Calculations on MgCu3O4 in P-43m with PBEsol yield a theoretical band gap Eg of 0.00 eV.
With r²SCAN+rVV10, we obtain for L10 MnGa in P4/mmm a theoretical band gap Eg of 0.00 eV.
Calculations on PbSnS2 in Imma with PBEsol yield a theoretical band gap Eg of 0.00 eV. As measured, PbSnS2 (Pnma) has an optical gap of 1.05 eV.
Calculations on layered hexagonal AlN (input structure in space group P63/mmc) with HSE06 yield a theoretical band gap Eg of 4.75 eV. When AlN (hexagonal, P63mc) is measured, the band gap is 6.0 eV.
Calculations on InAlPAs in Pmm2 with GW (G₀W₀@PBEsol) yield a theoretical band gap Eg of 1.66 eV.
With rev-vdW-DF2, we obtain for SnGeO2 in P4/nmm (+0.8% isotropic strain within the (001) plane) a theoretical band gap Eg of 1.00 eV.
With revPBE, we obtain for HfWV2S8 in P2/m a theoretical band gap Eg of 0.00 eV.
Calculations on ScGe in Cmcm (+1% biaxial strain in the (100) plane) with BLYP yield a theoretical band gap Eg of 0.00 eV.
With r2SCAN, we obtain for Hf2GeSiO8 in Cmm2 (applied [001]–[100] shear of +1.8%) a theoretical band gap Eg of 3.45 eV.
Calculations on ilmenite-type ZnGeO3 in R-3 with PBEsol yield a theoretical band gap Eg of 2.39 eV.
With LDA, we obtain for Tl3AsSe3 in R3m a theoretical band gap Eg of 0.66 eV. In the lab, it shows a band gap of 1.3 eV.
Calculations on cubic CdF2 (-2% isotropic strain within the (111) plane) with PBE0@PBE yield a theoretical band gap Eg of 5.76 eV. Experiment gives unstrained CdF2 (Fm-3m) a band gap of 8.0 eV (approximate).
With GFN1-xTB (tight binding), we obtain for B4N3P in Cm a theoretical band gap Eg of 3.46 eV.
Calculations on rock salt GeTe with PBE0 yield a theoretical band gap Eg of 0.98 eV. Experiment gives GeTe (R3m) an optical gap of 0.8 eV (crystalline, approximate absorption edge, probably Burstein-shifted above the true gap).
With HSE06, we obtain for alpha-GeS a theoretical band gap Eg of 1.68 eV. In the lab, it shows a band gap of 1.65 eV (orthorhombic, direct).
With r²SCAN0+D4, we obtain for NaNdS2 in R-3m (-1% isotropic strain within the (0001) plane) a theoretical band gap Eg of 4.01 eV.